formula, symmetry, case, theory, remark, result
Ga2ZnLi5Na, #8, -, PET-OMat-S (machine-learned potential), doubtful, formation energy -0.15 eV/atom
NbTa2C3, #164, "neutral vacancy on the niobium sublattice, supercell of 24 atoms", DFT-PBEsol, -, mean outward shift of the defect site's first shell of neighbours 0.026 Å; largest shift of a host atom 0.105 Å